{"compound": "rhombohedral ordered In0.375Ga0.625P", "space_group": "No. 160", "method": "GGA-PBEsol", "ΔH_f [eV per atom]": -0.30}
{"compound": "MgIn2SeSTe2", "space_group": "P1", "method": "r2SCAN+SOC", "ΔH_f [eV per atom]": -0.79}
{"compound": "trigonal ordered Rb0.5K2.5P", "space_group": "No. 156", "method": "r2SCAN+rVV10", "remark": "doubtful: it includes the strain energy of another functional's geometry", "ΔH_f [eV per atom]": -0.34}
{"compound": "tetragonal Ag4SnBi", "space_group": "No. 123", "method": "r2SCAN meta-GGA", "ΔH_f [eV per atom]": 0.12}
{"compound": "orthorhombic ordered Ta1.5Nb0.5Co", "space_group": "No. 42", "method": "HSE06 hybrid DFT", "ΔH_f [eV per atom]": -0.03}
{"compound": "trigonal ZrSn2S5Se", "space_group": "No. 156", "method": "rVV10", "ΔH_f [eV per atom]": -0.86}
{"compound": "rhombohedral copper indium telluride", "space_group": "No. 160", "experimental value": "CuInTe2 (I-42d): formation enthalpy -107.1 kJ/mol", "method": "GGA-PBEsol", "ΔH_f [eV per atom]": -0.18}
{"compound": "tetragonal yttrium niobate", "space_group": "No. 88", "method": "DFT-LDA", "remark": "doubtful: it includes the strain energy of another functional's geometry", "ΔH_f [eV per atom]": -3.59}